DFT (r2SCAN) predicts that AuPd5Zr6 (space group C2/m, No. 12) has a density of states at the Fermi energy including spin-orbit interaction of 0.86 per eV per atom. DFT (r2SCAN) predicts that SnZr3B (space group Cmcm, No. 63) has a B 2p orbital occupancy per atom of 2.6 and an occupied B 2p band center relative to the Fermi level of -1.92 eV. DFT (r2SCAN) predicts that LiLa2TaO6 (space group P21/c) has a single-crystal elastic constant C11 of 211 GPa, a single-crystal elastic constant C12 of 63.1 GPa, a single-crystal elastic constant C13 of 78.3 GPa, a single-crystal elastic constant C22 of 134 GPa, a single-crystal elastic constant C23 of 75.9 GPa and a single-crystal elastic constant C33 of 167 GPa. DFT (r2SCAN) gives the 193Ir Mössbauer spectrum of Ga3Zn3Ir2Rh (space group P-62m, No. 189) an Ir IS vs. Ir metal of -0.29 mm/s.